DFT results

Q: What does HSE06-D3(BJ)//r2SCAN+rVV10 give for the ligand transfer F* + Ga(NMe2)3 → NMe2* + GaF(NMe2)2, which hands NMe2 to a top Si atom (originally bonded to 3 O and 1 F) on α-cristobalite SiO2(101) with 4.9 F per nm² (1.63 nm² cell) (remark: r2SCAN+rVV10 missed its lab check on barriers; a lower path may exist)?
A: The activation energy from the adsorbed state is 0.34 eV, the energy of the transition state relative to the isolated reactants is -0.27 eV, the reverse activation energy from the adsorbed products is 0.53 eV and the overall energy barrier, desorption included (largest energy rise from any state to any later state) is 0.68 eV.

Q: What does r²SCAN give for the Ca–N complex (Ca(Al)–N(O)) in corundum (Al2O3) (q = 0)?
A: The mean QTAIM charge q(O) of 2 atoms 2.8 Å from the centre of the defect is -1.62 e, the q_Bader(O) for one atom 2.9 Å from the defect center is -1.67 e, the q_Bader(O) for one atom 3.2 Å from the defect center is -1.67 e, the mean QTAIM charge q(O) of 2 atoms 3.4 Å from the centre of the defect is -1.65 e, the q_Bader(Al) for one atom 3.6 Å from the defect center is 2.51 e and the q_Bader(O) for one atom 4.1 Å from the defect center is -1.68 e.

Q: What does transition-state theory with Eckart tunneling on PBE0-D3(BJ)//ωB97X-D3(BJ) give for the gas-phase ligand-exchange reaction SiHCl3 + In(CH3)3 → SiHCl2CH3 + In(CH3)2Cl (remark: not checked against measurements)?
A: The log₁₀[k∞(100 °C)/(cm³ molec⁻¹ s⁻¹)] is -26.2, the log₁₀[k∞(200 °C)/(cm³ molec⁻¹ s⁻¹)] is -24.0, the log₁₀[k∞(300 °C)/(cm³ molec⁻¹ s⁻¹)] is -22.5 and the log₁₀[k∞(400 °C)/(cm³ molec⁻¹ s⁻¹)] is -21.5.

Task: estimate the r²SCAN result for an O atom (bonded to 4 Zn; 3.09 Å from the defect) at an O vacancy with one H 3.7 Å away (charge -1; as H on metal; the missing O was bonded to 4 Zn; the metals nearest to the vacant site are Zn at 1.3 Å, Zn at 1.7 Å, Zn at 1.7 Å, Zn at 2.8 Å and In at 3.3 Å) in amorphous In-Zn oxide (In:Zn = 1:3) (remark: not checked against measurements; a learned potential made the glass; it may ionize in a larger cell; metals trap two of the electrons, and in HSE06 such forms are almost never as stable as charge +1; includes a lasting rearrangement of the glass; without the cell's charged background, about 0.2 eV higher per unit of positive charge; with the core hole its sign may differ).
Answer: O 1s BE shift (initial state only) vs. mean O BE of the defect-free film 0.06 eV and initial-state O 1s core-level binding energy shift relative to the same atom in the defect-free structure -0.01 eV